Simulation summary

r2SCAN+U run on orthorhombic Ni2MgO4 [Cmcm] (remark: has imaginary modes; without LO-TO splitting) finished: maximum zone-center phonon frequency (no LO-TO splitting) = 622 cm⁻¹
DFT-r2SCAN run on tetragonal CeNF [P4/nmm] (remark: without LO-TO splitting) finished: maximum zone-center phonon frequency (no LO-TO splitting) = 573 cm⁻¹
DFT-r2SCAN run on tetragonal Lu2Ba3O7 [I4/mmm] (remark: has imaginary modes; without LO-TO splitting) finished: maximum zone-center phonon frequency (no LO-TO splitting) = 529 cm⁻¹
r2SCAN+rVV10 run on Ba4GeI4 [C2/m] (remark: without LO-TO splitting) finished: maximum zone-center phonon frequency (no LO-TO splitting) = 143 cm⁻¹
DFT-r2SCAN run on hexagonal Cd2Yb [P6_3/mmc] (remark: without LO-TO splitting) finished: maximum zone-center phonon frequency (no LO-TO splitting) = 176 cm⁻¹
DFT-r2SCAN run on monoclinic BaMoO6Se [P2_1/c] (remark: without LO-TO splitting) finished: maximum zone-center phonon frequency (no LO-TO splitting) = 914 cm⁻¹
r2SCAN+rVV10 run on NaSn(HPO4)F [Pnma] (remark: has imaginary modes; without LO-TO splitting) finished: maximum zone-center phonon frequency (no LO-TO splitting) = 3445 cm⁻¹
r2SCAN+rVV10 run on monoclinic AgCuCs4As2 [C2/m] (remark: without LO-TO splitting) finished: maximum zone-center phonon frequency (no LO-TO splitting) = 265 cm⁻¹
DFT-r2SCAN run on perovskite NaSbO3 [Pnma] (remark: without LO-TO splitting) finished: maximum zone-center phonon frequency (no LO-TO splitting) = 819 cm⁻¹
DFT-r2SCAN run on rhombohedral MgLa2SiO6 [R-3] (remark: without LO-TO splitting) finished: maximum zone-center phonon frequency (no LO-TO splitting) = 772 cm⁻¹
DFT-r2SCAN run on rhombohedral IrMgBa3O6 [R-3c] (remark: without LO-TO splitting) finished: maximum zone-center phonon frequency (no LO-TO splitting) = 624 cm⁻¹
r2SCAN+rVV10 run on TlCu(SO4)(OH) [P21/m] (remark: without LO-TO splitting) finished: maximum zone-center phonon frequency (no LO-TO splitting) = 3659 cm⁻¹
r2SCAN+U+rVV10 run on monoclinic CoC4O4·4H2O [C2/c] (remark: without LO-TO splitting) finished: maximum zone-center phonon frequency (no LO-TO splitting) = 3692 cm⁻¹
r2SCAN+rVV10 run on monoclinic ordered Mg0.5Cd0.5Te [Cm] (remark: without LO-TO splitting) finished: maximum zone-center phonon frequency (no LO-TO splitting) = 264 cm⁻¹
r2SCAN+U run on Cu3MgFe2O8 [R-3m] (remark: without LO-TO splitting) finished: maximum zone-center phonon frequency (no LO-TO splitting) = 662 cm⁻¹
r2SCAN+U+rVV10 run on tetragonal Mn3Sr4O8Cl2 [I4/mmm] (remark: without LO-TO splitting) finished: maximum zone-center phonon frequency (no LO-TO splitting) = 639 cm⁻¹